{"compound": "Pt4GeSi3", "space_group": "Pm", "system": "neutral Si-on-Pt antisite (site 4 of 4), 32-atom cell", "method": "DFT-PBEsol", "DOS near E_F (about ±0.4 eV) [states/eV per atom]": 0.295}
{"compound": "ordered Hf0.8Ti0.2N", "space_group": "I4/mmm, no. 139", "system": "neutral Hf vacancy (VHf) (site 2 of 2), 50-atom cell", "method": "DFT (r2SCAN)", "DOS near E_F (about ±0.4 eV) [states/eV per atom]": 0.282}